Computed values

At the DFT-PBEsol level, rhombohedral YSc2InN4 (R-3m) shows an electron effective mass of 0.38 mₑ.

According to rSCAN, CdPbSSe (Cm) has an electron effective mass of 0.55 mₑ.

At the DFT (LDA) level, rhombohedral Sc2GaAlO6 (R3) (-3% biaxial strain in the (0001) plane) shows an electron effective mass of 2.22 mₑ.

At the DFT (r2SCAN) level, trigonal MgZn2N2 (P-3m1) shows an electron effective mass of 0.11 mₑ.

At the DFT (r2SCAN) level, monoclinic MgHg3Ge2Se8 (C2) shows an electron effective mass of 0.11 mₑ.

According to DFT-PBE, a nanosheet of HfZr3S8 has an electron effective mass of 0.45 mₑ.

At the r²SCAN+D3(BJ) level, monoclinic MoSeS (C2/m) (+2% biaxial strain in the (100) plane) shows an electron effective mass of 0.63 mₑ.

According to DFT-PBEsol, a nanosheet of InS (-0.75% uniaxial strain in its plane, at right angles to a shortest lattice vector) has an electron effective mass of 0.24 mₑ.

At the DFT-PBEsol level, HfSi2O6 (C222) shows an electron effective mass of 0.57 mₑ.

According to r²SCAN+rVV10, orthorhombic Pb2ZrTiO6 (Amm2) (remark: doubtful: the result may have an error that comes from the set-up or the analysis) has an electron effective mass of 0.53 mₑ.

According to DFT (r2SCAN), anti-K2NiF4-type Sr4Sb2O has an electron effective mass of 0.24 mₑ.

According to LAK, orthorhombic Sc2InAlN4 (Cmmm) (+1% uniaxial strain along [100]) (remark: doubtful) has an electron effective mass of 0.37 mₑ.

According to DFT-PBEsol, a nanosheet of SbNbC2 (-1.2% uniaxial strain in its plane, at right angles to a shortest lattice vector) has an electron effective mass of 0.27 mₑ.

At the DFT (LDA) level, 2H-WSe2 (P63/mmc) shows an electron effective mass of 0.45 mₑ.

At the DFT-PBEsol level, trigonal SnGeSi2O8 (P3) (at 4 GPa) shows an electron effective mass of 0.53 mₑ.

At the DFT (LDA) level, SnC3Si (R3m) (at 4 GPa) shows an electron effective mass of 0.23 mₑ.

According to PBE+D3(BJ), monoclinic AsPN2I4 (Cm) (remark: doubtful) has an electron effective mass of 1.37 mₑ.

At the DFT-PBEsol level, Hf3ZrO8 (Amm2) (on the lattice of Hf3TiO8) shows an electron effective mass of 0.95 mₑ.

At the DFT (r2SCAN) level, TaSbO5 (I4mm) shows an electron effective mass of 0.99 mₑ.

At the DFT (LDA) level, monoclinic Sn3S4Se2 (Cm) (-1.5% biaxial strain in the (001) plane) (remark: doubtful) shows an electron effective mass of 0.32 mₑ.

At the DFT (LDA) level, orthorhombic Sr2ScTaO6 (Pmm2) (remark: doubtful) shows an electron effective mass of 0.40 mₑ.

According to DFT-PBEsol, tetragonal SnSiO4 (I41/a) has an electron effective mass of 0.27 mₑ.

At the PBE+D3 level, monoclinic InGaAl2O6 (Cm) (-3% uniaxial strain along [100], other dimensions held) shows an electron effective mass of 0.28 mₑ.

At the DFT-PBEsol level, orthorhombic Ba3SrZr2O8 (Amm2) (+3% uniaxial strain along [001]) (remark: doubtful) shows an electron effective mass of 0.52 mₑ.